First-principles data

| compound | space group | theory | remark | result |
|---|---|---|---|---|
| orthorhombic BaYb2O4 | Pnma | DFT-r2SCAN | - | effective valence band density of states (300 K) 5.1e+19 cm^-3; energy separation to the next valence band of the same spin 0.00 eV; E_VBM − E_VBM(opposite spin) 0.51 eV |
| La2MgSnC | P4/mmm | DFT-r2SCAN | - | centre of gravity of the occupied Sn 5p states with respect to the Fermi energy -1.48 eV; C 2p PDOS per atom integrated over occupied states 3.6; centre of gravity of the occupied C 2p states with respect to the Fermi energy -1.82 eV |
| monoclinic Ba2PrPaO6 | P21/c | DFT-r2SCAN | 4f levels left out | calculated E_g (direct) 3.90 eV; calculated band gap in the presence of spin-orbit coupling 3.40 eV; calculated direct gap E_g,dir with spin-orbit coupling included 3.48 eV |
| triclinic C13H15IO4 | P1 | r2SCAN+rVV10 | - | mean atoms-in-molecules (AIM) basin volume for C 8.9 Å^3; mean atoms-in-molecules (AIM) basin volume for H 6.1 Å^3; mean atoms-in-molecules (AIM) basin volume for O 13.6 Å^3; mean atoms-in-molecules (AIM) basin volume for I 45.7 Å^3 |